non-crystalline HfO2 layer over a non-crystalline InGaZn4O7 underlayer, Hf atom (bonded to 6 O at 1.95 to 2.43 Å; 5.9 Å into the amorphous HfO2 from the interface) in a stack; PBEsol ΔSCF on HSE06 geometries (remark: atoms' shifts narrowly missed their lab check; one small model of the interface; the frozen core made Hf's shifts 21% too large in test molecules); Hf 4f CLS vs. mean BE inside a-HfO2 0.28 eV; Hf 4f binding energy shift without final-state screening, measured from the average line inside the amorphous HfO2 0.27 eV; total minus initial-state Hf 4f core-level shift (both relative to the mean line inside the amorphous HfO2) 0.01 eV
wurtzite ZnO with Ti on 2.08% of the cation sites and compensating vacancies on 2.08% of the cation sites, stress-free, one quasi-random Zn46TiO48 cell, single domain; PBEsol (remark: not checked against measurements); stress-form piezoelectric constant (e33) 1.20 C/m²; stress-form piezoelectric constant (e31) -0.64 C/m²; stress-form piezoelectric constant (e15) -0.48 C/m²; e31,f piezoelectric coefficient of a substrate-clamped film -1.25 C/m²
gaseous c-Si6H12, name: cyclohexasilane; ωB97M-V//ωB97X-D3(BJ); change in cation energy upon geometry optimization from the neutral structure -0.77 eV
amorphous In-Ga oxide (In:Ga = 1:1), Ga atom (bonded to 5 O; 3.84 Å from the defect) at an O vacancy (charge +2; the missing O was bonded to 3 In and 1 Ga; nearest metals In at 2.2 Å, Ga at 2.3 Å, In at 2.5 Å, In at 2.6 Å and Ga at 3.8 Å); r2SCAN (remark: not checked against measurements; a learned potential made the glass; without the cell's charged background, about 0.2 eV higher per unit of positive charge; with the core hole its sign may differ); initial-state Ga 1s binding energy relative to the average for gallium in the defect-free film 0.28 eV; Ga 1s BE shift (initial state only, same atom, defective minus pristine) 0.25 eV
reaction intermediate for the protolytic cleavage RhCl(CO)2 + N2H4 → Rh(NH2NH)(CO)2 + HCl (gas phase), total spin 0, its only reacting bonds being the reactant-side H-N and the product-side Rh-N; PBE0-D3(BJ)//ωB97X-D3(BJ) (remark: not checked against measurements); enthalpy relative to the separated reactants at 298 K -69.2 kJ mol⁻¹
the aqueous equilibrium [In(OH)(H2O)5]²⁺ ⇌ [In(OH)2(H2O)4]⁺ + H⁺; ωB97M-V/SMD//B3LYP-D4 with no outer waters and a literature proton hydration energy (remark: this method missed its lab check; the method's mean absolute error on like measurements is 4.1 log units); −log Ka at 25 °C 0.7; standard-state reaction Gibbs free energy (25 °C) 4.1 kJ mol⁻¹
gas-phase reaction IrF3 + H2 → IrHF2 + HF; CCSD(T)//PBE0-D3(BJ) (remark: not checked against measurements; the program warned about an electronic state; a large T1 diagnostic; oxidative addition wasn't searched); single-step enthalpy of the transition state relative to separated reactants at 298 K 14.8 kJ mol⁻¹
clean GaAs(110), C atom (bonded to 2 H, C and S) of intact adsorbed EtSH, areal coverage of 0.74 per square nanometer; PBEsol ΔSCF on r2SCAN+rVV10 geometries (remark: not checked against measurements; less sure, as electrons probably drifted into a level that the hole pulls down); core-level C 1s binding-energy shift (relative to C bonded to 2 H, C and S in gaseous EtSH) -0.88 eV
quartz (silica) [P3221], Al-Ge pair (Al_Si–Ge_Si), charge 0, spin 1/2, about C1 symmetry, nucleus: Al with 4 O at 1.69 to 1.84 Å, part of the defect, 1.84 Å from the atom with the most spin; r2SCAN on HSE06 geometries (remark: HSE06, which gave the structure, may spread the hole too far); ²⁷Al nuclear quadrupole coupling constant (NQCC) 13.9 MHz; site spin magnetisation (Voronoi-cell integration) -0.013 electrons
H-transfer step from adsorbed CHCHCHCHCO to the Co(0001) surface, CHCHCHCHCO* → CCHCHCHCO* + H*; harmonic transition-state theory on r2SCAN+rVV10//rev-vdW-DF2 (remark: the same calculation in rev-vdW-DF2 missed its lab check on barriers; its magnetic state may differ from rev-vdW-DF2's); log10 of the reverse rate constant in s⁻¹ at 300 °C, per site at unit coverages 8.1
isolated slab with 4 metal-atom layers built from bulk P42/nmc HfO2 in the (110) orientation, indices referred to a 3.6 × 3.6 × 5.2 Å cell, in-plane lattice parameters optimized, as-cut areas used, clean surfaces, symmetry-constrained; r2SCAN+rVV10 (remark: not checked against measurements; keeps its phase only while its symmetry is held); cation interlayer distance d_1,2, counted from the surface and averaged over the two sides of the slab 2.613 Å; cation interlayer distance d_2,3, counted from the surface and averaged over the two sides of the slab 2.566 Å
a-MoO3 surface (4.1 OH nm⁻²) representing the native oxide of molybdenum, tetrakis(tert-butoxo)hafnium adsorbed, 1.46 nm² surface unit cell; ωB97M-V//r2SCAN+rVV10 (remark: not checked against measurements; one patch of a glass that a learned potential made); molecular adsorption energy, E(surface + molecule) − E(surface) − E(molecule) -1.32 eV
a-InZnO (In:Zn = 1:2), O atom (bonded to 1 In and 3 Zn; 2.81 Å from the defect) at an O vacancy holding one H (charge +1; as H on metal; the missing O was bonded to 2 In and 2 Zn; nearest metals Zn at 2.0 Å, Zn at 2.1 Å, In at 2.1 Å, In at 2.4 Å and Zn at 3.4 Å); HSE06 on r2SCAN geometries (remark: such values missed their lab check; a learned potential made the glass); C_Q (e²qQ/h) of ¹⁷O -2.56 MHz
6-atom Ta cluster on the bare α-Al2O3(0001) surface, lowest-energy structure found, unreacted with the surface; PBEsol (remark: the same calculation in r2SCAN+rVV10 missed its lab check; the flat form isn't level); cluster binding energy per atom vs. separated adatoms on the surface (positive = bound) 2.55 eV; energy to remove one atom from the cluster as an isolated adatom 3.02 eV; energy per atom relative to the bulk metal 2.32 eV; average binding energy per atom of the supported cluster, free-atom reference (positive = bound) 6.61 eV; energy to split into supported clusters of 4 and 2 atoms 4.18 eV; energy to split into supported clusters of 3 and 3 atoms 3.97 eV
zinc-blende SiGe [F-43m], Sb on Si's site next to a vacancy of Ge, an ordered alloy, net spin 1 μB at charge 0 and 0 μB at charge -1; r2SCAN (remark: the same atoms are lower as another defect; may be a broken-symmetry spin state; it has rearranged away from the named sites; a lower electronic state was found; the carrier changes its orbital on the way; one vibration describes it poorly; from an extrapolated curve; such barriers missed their lab check, and real ones can be far lower); classical barrier to hole trapping by the defect in charge state -1, from configuration-coordinate curves 1.36 eV
bare Ru(0001), bis(ethylcyclopentadienyl)ruthenium adsorbed on a full inhibitor layer of hexafluoroacetylacetone (enol) (bound by Hhfac → C5HO2F6* + ½ H2; 2.5 per nm²), less one molecule per cell,, 1.57 nm² cell; transition-state theory on r2SCAN+rVV10 (remark: not checked against measurements; with estimated vibrations); Arrhenius activation energy for molecular desorption (250 °C) 1.62 eV; log10 of the prefactor of molecular desorption in s⁻¹ at 250 °C 18.5; decadic logarithm of the molecular desorption rate constant in s⁻¹ at 150 °C -0.9; decadic logarithm of the molecular desorption rate constant in s⁻¹ at 250 °C 2.9; decadic logarithm of the molecular desorption rate constant in s⁻¹ at 350 °C 5.4